Formula & System & Functional & net magnetic moment μ [μB per atom] \\
\hline
CmPd3 & (111) film, about 7 Å thick, with Pb for the outermost Cm & DFT-PBEsol & 0.58 \\